Calculated properties

HSE06 on r²SCAN+rVV10 geometries run on antipolar orthorhombic (Pbca) ZrO2 with Nb on 6.25% of the cation sites and N on 3.12% of the anion sites, stress-free, one quasi-random Zr30Nb2O62N2 cell (remark: not checked against measurements) finished: total energy difference with respect to the polar Pca2_1 polymorph = -2.8 meV per formula unit
DFT (LDA) run on tetragonal (P42/nmc) Hf0.5Zr0.5O2 with N on 3.12% of the anion sites and F on 3.12% of the anion sites, stress-free, one quasi-random Hf16Zr16O60N2F2 cell (remark: the same calculation in r2SCAN+rVV10 missed its lab check; the tetragonal cell is distorted, and is tetragonal only on average) finished: total energy difference with respect to the polar Pca2_1 polymorph = 43.2 meV per formula unit
DFT (LDA) run on germanium and tin co-doped ZrO₂, antipolar orthorhombic phase (Pbca), at 3.12% and 3.12% of cation sites, respectively, relaxed lattice parameters and positions (zero stress), one Zr₃₀GeSnO₆₄ SQS, no configurational averaging (remark: not checked against measurements) finished: total energy difference with respect to the polar Pca2_1 polymorph = -1.5 meV per formula unit
DFT (LDA) run on tetragonal P42/nmc ZrO₂ co-doped with Sc on 6.25% of cation sites and Cl on 3.12% of anion sites, relaxed lattice parameters and positions (zero stress), one Zr₃₀Sc₂O₆₂Cl₂ SQS, no configurational averaging (remark: the same calculation in r2SCAN+rVV10 missed its lab check; the tetragonal cell is distorted, and is tetragonal only on average) finished: total energy difference with respect to the polar Pca2_1 polymorph = 23.5 meV per formula unit
r²SCAN+rVV10 run on tetragonal (P42/nmc) Hf0.5Zr0.5O2 with Si on 3.12% of the cation sites and Ce on 3.12% of the cation sites, stress-free, one quasi-random Hf15Zr15SiCeO64 cell (remark: this method missed its lab check; the tetragonal cell is distorted, and is tetragonal only on average) finished: total energy difference with respect to the polar Pca2_1 polymorph = -3.5 meV per formula unit
HSE06 on r²SCAN+rVV10 geometries run on magnesium and tungsten co-doped Hf₀.₅Zr₀.₅O₂, monoclinic P21/c polymorph, 6.25% and 6.25% of cation sites respectively, relaxed lattice parameters and positions (zero stress), one Hf₁₄Zr₁₄Mg₂W₂O₆₄ SQS, no configurational averaging (remark: not checked against measurements) finished: total energy difference with respect to the polar Pca2_1 polymorph = -58.8 meV per formula unit
DFT (LDA) run on tetragonal P42/nmc Hf₀.₅Zr₀.₅O₂ co-doped with Y on 6.25% of cation sites and H on 3.12% of anion sites, relaxed lattice parameters and positions (zero stress), one Hf₁₅Zr₁₅Y₂O₆₂H₂ SQS, no configurational averaging (remark: the same calculation in r2SCAN+rVV10 missed its lab check) finished: total energy difference with respect to the polar Pca2_1 polymorph = 23.4 meV per formula unit
HSE06 on r²SCAN+rVV10 geometries run on Al/Cl co-doped ZrO₂ (antipolar o-phase, Pbca, 6.25% Al on cation sites, 3.12% Cl on anion sites), relaxed lattice parameters and positions (zero stress), one Zr₃₀Al₂O₆₂Cl₂ SQS, no configurational averaging (remark: not checked against measurements) finished: total energy difference with respect to the polar Pca2_1 polymorph = 21.3 meV per formula unit
r²SCAN+rVV10 run on monoclinic (P21/c) Hf0.25Zr0.75O2 with Ti on 3.12% of the cation sites, stress-free, one quasi-random Zr24Hf7TiO64 cell (remark: not checked against measurements) finished: total energy difference with respect to the polar Pca2_1 polymorph = -37.3 meV per formula unit
HSE06 on r²SCAN+rVV10 geometries run on antipolar o-Hf₀.₅Zr₀.₅O₂ (Pbca) with 12.5% Cr cation substitution compensated by 3.12% vacancies on the O sublattice, relaxed lattice parameters and positions (zero stress), one Hf₁₄Zr₁₄Cr₄O₆₂ SQS, no configurational averaging (remark: not checked against measurements) finished: total energy difference with respect to the polar Pca2_1 polymorph = 2.6 meV per formula unit
HSE06 on r²SCAN+rVV10 geometries run on tetragonal (P42/nmc) HfO₂ with Se on 3.12% of the anion sites, relaxed lattice, Hf₃₂O₆₂Se₂ simulation cell (remark: the same calculation in r2SCAN+rVV10 missed its lab check; the tetragonal cell is distorted, and is tetragonal only on average) finished: total energy difference with respect to the polar Pca2_1 polymorph = 32.6 meV per formula unit
DFT (r2SCAN) run on non-polar orthorhombic Hf₀.₅Zr₀.₅O₂ (space group Pbcn) co-doped with 12.5 cat.% Sc and 6.25 cat.% W, relaxed lattice parameters and positions (zero stress), one Hf₁₃Zr₁₃Sc₄W₂O₆₄ SQS, no configurational averaging (remark: not checked against measurements) finished: total energy difference with respect to the polar Pca2_1 polymorph = 9.5 meV per formula unit
r²SCAN+rVV10 run on m-ZrO₂ (space group P21/c) with substitutional Y at 3.12% and Gd at 3.12% of cation sites plus charge-compensating vacancies at 1.56% of O sites, relaxed lattice parameters and positions (zero stress), one Zr₃₀YGdO₆₃ SQS, no configurational averaging (remark: not checked against measurements) finished: total energy difference with respect to the polar Pca2_1 polymorph = -22.4 meV per formula unit
HSE06 on r²SCAN+rVV10 geometries run on Al/H co-doped ZrO₂ (antipolar o-phase, Pbca, 6.25% Al on cation sites, 3.12% H on anion sites), relaxed lattice parameters and positions (zero stress), one Zr₃₀Al₂O₆₂H₂ SQS, no configurational averaging (remark: not checked against measurements) finished: total energy difference with respect to the polar Pca2_1 polymorph = 15.2 meV per formula unit
DFT (PBEsol) run on yttrium and tungsten co-doped Hf₀.₅Zr₀.₅O₂, monoclinic P21/c polymorph, 12.5% and 6.25% of cation sites respectively, relaxed lattice parameters and positions (zero stress), one Hf₁₃Zr₁₃Y₄W₂O₆₄ SQS, no configurational averaging (remark: not checked against measurements) finished: total energy difference with respect to the polar Pca2_1 polymorph = -47.9 meV per formula unit
DFT (PBEsol) run on m-phase HfO₂ (P21/c), Sr dopant at 3.12% of cation sites, O vacancies at 1.56% (charge-compensating) and 3.12% (uncompensated) of O sites, relaxed lattice parameters and positions (zero stress), one Hf₃₁SrO₆₁ SQS, no configurational averaging (remark: not checked against measurements) finished: total energy difference with respect to the polar Pca2_1 polymorph = -38.6 meV per formula unit